Task: estimate the PBEsol result for Co2DySi2 (space group I4/mmm).
Answer: theoretical E_gap 0.0 eV

Task: estimate the HSE06 result for WYB4 (space group Pbam) (remark: doubtful: the k-points may have missed a band edge, or a crossing of bands).
Answer: theoretical E_gap 0.6 eV

Task: estimate the HSE06 result for the (11-20) surface of Hg2Zn2SeTe3 (space group P3m1) (10.9 Å film).
Answer: theoretical E_gap 1.5 eV

Task: estimate the r²SCAN+D3(BJ)-ATM result for V5Nb3 (space group Cmmm).
Answer: theoretical E_gap 0.0 eV

Q: What does r2SCAN give for a (101)-oriented PtV8 surface (space group I4/mmm) (film 8.6 angstroms in thickness)?
A: The theoretical E_gap is 0.0 eV.

Q: What does HSE12s+SOC give for Bi2Hf (space group P4/nmm)?
A: The theoretical E_gap is 0.0 eV.

Q: What does HSEsol+SOC give for a (100)-oriented Pt3CaP surface (space group I4mm) (film 8.0 angstroms in thickness)?
A: The theoretical E_gap is 0.0 eV.
As measured, bulk Pt3CaP (antiperovskite-based tetragonal, P4/nmm) has a band gap of 0 eV (a metal, no gap).

Q: What does HSE06 give for the (10-11) surface of Mn3Ga4 (space group R-3m) (7.1 Å film)?
A: The theoretical E_gap is 0.0 eV.

Q: What does HSE06 give for a (11-20)-oriented Co2VSi3 surface (space group R3m) (film 3.7 angstroms in thickness)?
A: The theoretical E_gap is 0.0 eV.

Q: What does rMS-RPBEl give for the (10-10) surface of ScMoO2 (space group R-3m) (4.4 Å film)?
A: The theoretical E_gap is 0.0 eV.

Task: estimate the HSE06 result for a (100)-oriented Mn2BaGe2 surface (space group I4/mmm) (film 4.0 angstroms in thickness).
Answer: theoretical E_gap 0.0 eV

Task: estimate the HSEsol result for a (010)-oriented Hg4BeTe5 surface (space group Cm) (film 4.5 angstroms in thickness).
Answer: theoretical E_gap 2.1 eV

Task: estimate the HSEsol result for Pb2Ti4O9ClF (space group Cm).
Answer: theoretical E_gap 3.5 eV

Q: What does HSE06 give for a (11-20)-oriented PdPt surface (space group P-6m2) (film 6.8 angstroms in thickness)?
A: The theoretical E_gap is 0.0 eV.

Q: What does r2SCAN give for a (100)-oriented Zn2LaMg2 surface (space group I4/mmm) (film 6.5 angstroms in thickness)?
A: The theoretical E_gap is 0.0 eV.

Task: estimate the HSE03 result for a (10-11)-oriented Pd4Mo surface (space group R-3m) (film 4.7 angstroms in thickness).
Answer: theoretical E_gap 0.0 eV